{"formula": "tetragonal La₂RhZn", "sg": "P4/mmm", "xc": "PET-OMat-S (machine-learned potential)", "lowest optical phonon at the zone centre (negative if imaginary) [cm⁻¹]": 45.59}
{"formula": "monoclinic HfZr₃O₈", "sg": "C2/c", "xc": "GGA-PBE", "remark": "doubtful: it includes the strain energy of another functional's geometry", "formation energy [eV/atom]": -3.41}